Simulation summary

r2SCAN run on Ba6In4NOF25 [Pm] finished: V/N = 14.7 Å3/atom
r²SCAN+U run on Ni2ZrO5 [Pnnm, #58] finished: V/N = 9.6 Å3/atom
r2SCAN run on MgCoC [P2/m, #10] finished: V/N = 14.9 Å3/atom
HSE06 run on BaReO3 [C2/m] finished: V/N = 17.1 Å3/atom